Calculated properties

At the optB88-vdW//rev-vdW-DF2 level, SiO(ads) on Al3Sc(111) with Al/Sc termination (remark: the same calculation in rev-vdW-DF2 missed its lab check on binding energies) shows a G_ads (harmonic), 10 Pa, 200 °C of -1.41 eV, a G_ads (harmonic), 10 Pa, 300 °C of -1.17 eV and a G_ads (harmonic), 10 Pa, 400 °C of -0.93 eV. At the r2SCAN+rVV10 level, the reaction HfCl4 → HfCl3* + Cl* at a full inhibitor layer of 1,3-diisopropylimidazol-2-ylidene (bound by IiPr → C9H15N2* + ½ H2; 1.3 per nm²), less one molecule per cell, on bare W(110) (1.48 nm² cell) (remark: not checked against measurements) shows a ΔE_rxn (separated reactants → adsorbed products) of -2.87 eV.